Computed values

Q: What does PBE0-D3(BJ)//ωB97X-D3(BJ) give for the gas-phase DEA pathway from SiOF(OH) to the fragment anion OH⁻ and its neutral counterpart SiOF (remark: not checked against measurements)?
A: The thermochemical threshold energy at 0 K is 3.55 eV.

Task: estimate the r2SCAN with semicore states result for an In atom (bonded to 6 O at 2.05 to 2.42 Å) in amorphous InGaZnO4 (cooled at 3 K/ps) (defect-free, quenched sample 3) (remark: such values missed their lab check, which had only other elements; a learned potential made the glass).
Answer: quadrupole coupling C_Q of ¹¹⁵In 289 MHz